Computed values

| formula | symmetry | case | theory | remark | result |
|---|---|---|---|---|---|
| In₂MgGeN₄ | Pc | - | G0W0 from r2SCAN (with r2SCAN's spin-orbit coupling added) | - | theoretical lowest direct G₀W₀ quasiparticle gap including SOC 2.26 eV; theoretical E_g,dir − E_g (G0W0+SOC) 0.00 eV |
| Ag16BiAl15Te8Se24 | P1 | (1-10) surface | r²SCAN | - | γ_surf 0.38 J m⁻² |
| Ga₃PdSr | Cmcm | face: (0 1 0) | a learned potential, on slabs that it relaxed and DFT didn't | - | area-weighted surface energy of the Wulff shape (MLIP-relaxed slabs, no DFT relaxation) 1.12 J m⁻²; relative area of the predominant {hkl} family on the equilibrium crystal shape (ECS), from MLIP-optimized slabs without DFT reoptimization 23 %; flatness of the Wulff construction from slabs optimized with a machine-learned interatomic potential and not with DFT 1.008; equilibrium morphology elongation (slabs optimised with an ML potential, not with DFT) 1; Wulff shape sphericity (MLIP-relaxed slabs, no DFT relaxation) 0.97; {010} contribution to the surface area of the equilibrium crystal shape (ECS), from slabs optimized with an ML potential rather than DFT 2 % |
| FeLaGe | P1̄ | - | r²SCAN | - | bulk elastic modulus 65 GPa |
| NiTi₄C₂ | Cmcm | - | r²SCAN | - | volume per atom 12.4 Å³/atom |
| Pd₂USi₂ | I4/mmm | - | r²SCAN | - | Wulff shape elongation 1; Wulff shape flatness 1.07; Wulff area fraction of the main facet family 40.5 %; weighted surface energy of the Wulff shape 1.47 J m⁻²; ΔE_f (5 nm particle) -0.541 eV/atom; ECS sphericity 0.94 |
| LuMnSn2 | Pbam | (001) surface | RPBE | - | H adsorption energy (RPBE) -0.60 eV; OH adsorption energy (RPBE) -2.03 eV; relative adsorption energy E_ad(H) − E_ad(OH) at the RPBE level 1.44 eV |
| Al₂₇Sb₂₆N | P1 | - | HSE06 | - | volume per atom 28.2 Å³/atom |
| RbCOF₃ | P2₁/c | - | r2SCAN+rVV10 | - | self-trapped hole (STH) level above E_v 3.85 eV; self-trapped hole (STH) binding energy 1.88 eV; hole polaron migration barrier 0.707 eV |
| moissanite-6H (SiC) | - | - | G0W0 from r2SCAN, before the exciton | - | theoretical QP gap E_g (G₀W₀, no e–h interaction) 3.26 eV |
| Bi₂Ca₂Se₅(0001) slab | P3̄m1 | - | the study of adsorption in HSE06 (starting from r2SCAN+rVV10's structures) | - | CO adsorption energy (HSE06) 0.01 eV |
| OsMg₁₅Si₁₆O₄₈(111) slab | Cm | - | r²SCAN | may be polar | γ_surf 0.99 J m⁻² |